DFT results

* cubic O3SeSr4 (Pm-3m, cubic): PET-OMAD-S (machine-learned potential) (remark: doubtful: the cell and its end members may not have kept one structure) mixing enthalpy with respect to Fm-3m SrO and Fm-3m SrSe 332.4 meV per atom